Simulation summary

| Crystal | Space group | Functional | Remark | Total-energy difference E − E_I4/mmm [meV/atom] |
|---|---|---|---|---|
| CaO2 | Fm-3m | AM05 | doubtful: it includes the strain energy of another functional's geometry | 657.6 |
| Ag4SeF2 | P2/m | HSE06 | doubtful: it includes the strain energy of another functional's geometry | 0.80 |